Formula; Symmetry; Case; Theory; Calculated direct band gap [eV]
ordered Sr5N2Se0.5S1.5; P1, No. 1; ε_biax = -1% in the (010) plane; r2SCAN+D3(BJ); 1.263
Ag6SbPS6; R3; -; MS2; 1.758